Computed values

DD-RSH-CAM gives an iridium substitutional on zinc in zinc-blende ZnSe in F-43m, cubic a nearest-neighbor Ir-Se distance (charge state -1) of 2.41 Å and an off-centre displacement of the Ir atom at charge -1 of 0.38 Å.
DD-RSH-CAM gives a zirconium substitutional on zinc in ZnMgSe2 in P-4m2, tetragonal (an ordered alloy) (remark: less sure for a partly filled d or f shell) a trap level E_t − E_v (+2/+1) of 1.90 eV, a trap depth E_c − E_t (+2/+1) of 1.85 eV, a trap level E_t − E_v (+1/0) of 3.01 eV and a trap depth E_c − E_t (+1/0) of 0.74 eV.
r²SCAN gives H added to a regular Si-Si bond near the interface of SiO2 on Si-strained Si0.5Ge0.5(001) (1.6 Å into the Si0.5Ge0.5 from interface 1) (remark: one site in one model; not checked against measurements) an energy gained by binding H, relative to interstitial H 8.4 Å into Si0.5Ge0.5, for E_F at the Si0.5Ge0.5 valence-band edge of 0.41 eV.
PBEsol on r2SCAN geometries predicts that calcium diffusion by exchange with a vacancy in VN in P-6m2, hexagonal (on V's site, paired with a vacancy of V) (remark: not checked against measurements; a structure wasn't relaxed in its final electronic state; activation energies built on it missed their lab check) has a barrier to migration parallel to the (001) plane of 2.73 eV, an upper bound on the barrier to 3D long-range migration, E_m of 2.92 eV and a highest saddle-point energy for solute jumps, relative to the most stable solute–vacancy pair of 0.60 eV.
HSE gives a pair made of a silicon vacancy defect and interstitial hydrogen in quartz (SiO2) in P3_221, trigonal (net spin 1 μB at charge 0 and 0 μB at charge -1, in a metastable form at charge -1) (remark: such values missed their lab check) a relaxation energy in charge state 0, from the equilibrium geometry of charge state -1 of 2.18 eV, a S_HR in charge state 0, from the geometry of charge state -1 of 54, an effective phonon energy at charge 0, 0/-1 configuration coordinate of 36 meV, a relaxation energy in charge state -1, from the equilibrium geometry of charge state 0 of 2.21 eV, a S_HR in charge state -1, from the geometry of charge state 0 of 33 and an effective phonon energy at charge -1, 0/-1 configuration coordinate of 62 meV.
LC-ωPBE-D3(BJ)/SMD//B3LYP-D4 gives the aqueous cleavage of the Si-O bond of Si(NH2)3-OSiH3 (a cluster model of silicon oxynitride) by F⁻ with NH4⁺ (3 further explicit waters, etchant at 1 mol/L, its parts already together, associative path) (remark: this method missed its lab check) a G_rel of the 3rd intermediate (adduct, T = 25 °C, zero at isolated reactants) of -24.0 kJ mol⁻¹, a ΔG(isolated reactants → Si–O cleavage TS4) at 25 °C of 36.7 kJ mol⁻¹ and a ΔG of the product complex vs. separated reactants (25 °C) of -9.2 kJ mol⁻¹.
r2SCAN+rVV10//rev-vdW-DF2 gives Ta(CH3)3Cl2(ads) → Ta(CH3)3Cl(ads) + Cl(ads) on Al-terminated Al3Ta(110), CH3-precovered at 7.2 nm⁻² (1.4 nm² cell) (remark: the same calculation in rev-vdW-DF2 missed its lab check on clean surfaces' barriers; the layer has a lower arrangement that the search missed; only an estimate, as no saddle converged; it binds differently on the clean surface) a TS energy shift, covered minus clean surface, gas-referenced of 1.35 eV.
harmonic transition-state theory on RPBE//rev-vdW-DF2 predicts that the reaction (CH3)2NNH2* → CH3N(CH2)NH2* + H* on Ru(0001) precovered with 11.8 F per nm² (1.02 nm² cell) (remark: the barrier may be too high, as the path starts above the reactants' lowest state; any barrier to entering the layer is left out; may be too fast, as any rise to the separated fragments isn't counted) has a log10 of the reactive sticking probability at 300 °C, assuming no blocking by the layer of -12.1.